Calculated properties

HSE gives NaHgSe (C2/m) (+2% uniaxial strain along [001]) a calculated band gap of 2.0 eV.
M08-SO gives HgCdSTe (R3m) (+1% biaxial strain in the (0001) plane) a calculated band gap of 1.6 eV.
HSEsol gives Fe2NiPdSn4Ta4 (I-4, no. 82) a calculated band gap of 0.8 eV.
WC predicts that AsB6NP4 (P3m1, no. 156) (5 GPa) has a calculated band gap of 0.3 eV.
GGA-PBEsol gives Al2Co2FeHfIr2 (P-4m2, no. 115) a calculated band gap of 0.0 eV.
GGA-PBEsol gives AuAgCl6 (P312) (at 1 GPa) (remark: doubtful: the gap is so narrow that the bands may be crossed or inverted) a calculated band gap of 0.0 eV.
WC predicts that MoN4Ru2V (P3m1, no. 156) has a calculated band gap of 0.0 eV.
GGA-PBEsol gives In2RbSe4Tl (P-6m2, no. 187) a calculated band gap of 0.5 eV.
r2SCAN50 gives ordered In0.6Al0.4P0.2Sb0.8 (C2, no. 5) (-1.5% (001) biaxial strain) a calculated band gap of 3.3 eV.
LDA (VWN) predicts that Al5HfNi2 (I4/mmm, no. 139) (-4.5% equibiaxial strain in (001), other strain components zero) has a calculated band gap of 0.0 eV.
HSE predicts that CaZn2Ga (R-3m) has a calculated band gap of 0.0 eV.
rev-vdW-DF2 predicts that GaSb4Sc3Se4Te8 (Pm, no. 6) has a calculated band gap of 0.0 eV.